DFT results

We ran DFT (r2SCAN) on Ag2TeS3 (Cc) (remark: signs depend on the cell's orientation) and found that its linear electrooptic coefficient r33 (electronic only) is 1.72 pm/V, its linear electrooptic coefficient r21 (electronic only) is -2.14 pm/V, its linear electrooptic coefficient r62 (electronic only) is -2.19 pm/V, its linear electrooptic coefficient r53 (electronic only) is -2.36 pm/V, its linear electrooptic coefficient r31 (electronic only) is -2.64 pm/V and its linear electrooptic coefficient r11 (electronic only) is 1.44 pm/V. When ScInS2 (R3m) is calculated with DFT (r2SCAN) (remark: signs depend on the cell's orientation), the linear electrooptic coefficient r33 (electronic only) is 2.34 pm/V, the linear electrooptic coefficient r13 (electronic only) is -0.44 pm/V, the linear electrooptic coefficient r22 (electronic only) is -0.95 pm/V and the linear electrooptic coefficient r51 (electronic only) is -0.41 pm/V. When ZnO (zinc oxide) is calculated with DFT (r2SCAN) (remark: signs depend on the cell's orientation), the linear electrooptic coefficient r33 (electronic only) is 4.77 pm/V, the linear electrooptic coefficient r13 (electronic only) is -1.97 pm/V and the linear electrooptic coefficient r51 (electronic only) is -1.94 pm/V. We ran DFT (r2SCAN) on ordered ZnGe0.5Si0.5N2 (I-4) (remark: signs depend on the cell's orientation) and found that its linear electrooptic coefficient r41 (electronic only) is -0.67 pm/V, its linear electrooptic coefficient r63 (electronic only) is -0.66 pm/V, its linear electrooptic coefficient r51 (electronic only) is 0.16 pm/V and its linear electrooptic coefficient r13 (electronic only) is 0.16 pm/V. We ran DFT (r2SCAN) on half-Heusler ZrRhSb (remark: signs depend on the cell's orientation) and found that its linear electrooptic coefficient r41 (electronic only) is 0.57 pm/V. We ran DFT (r2SCAN) on BaMg2Ga2N4 (Cm) (remark: signs depend on the cell's orientation) and found that its linear electrooptic coefficient r31 (electronic only) is -0.94 pm/V, its linear electrooptic coefficient r62 (electronic only) is 0.98 pm/V, its linear electrooptic coefficient r33 (electronic only) is 0.74 pm/V, its linear electrooptic coefficient r53 (electronic only) is -0.91 pm/V, its linear electrooptic coefficient r11 (electronic only) is -0.70 pm/V and its linear electrooptic coefficient r21 (electronic only) is 1.00 pm/V. When benitoite-type KCaP3O9 is calculated with DFT (r2SCAN) (remark: signs depend on the cell's orientation), the linear electrooptic coefficient r22 (electronic only) is -0.03 pm/V. We ran r2SCAN and r2SCAN+rVV10 on HfTiS6 (Pm) (remark: signs depend on the cell's orientation) and found that its linear electrooptic coefficient r33 (electronic only) is 3.76 pm/V, its linear electrooptic coefficient r42 (electronic only) is -1.64 pm/V, its linear electrooptic coefficient r51 (electronic only) is -1.09 pm/V, its linear electrooptic coefficient r13 (electronic only) is -0.75 pm/V, its linear electrooptic coefficient r23 (electronic only) is -0.95 pm/V and its linear electrooptic coefficient r62 (electronic only) is 0.04 pm/V.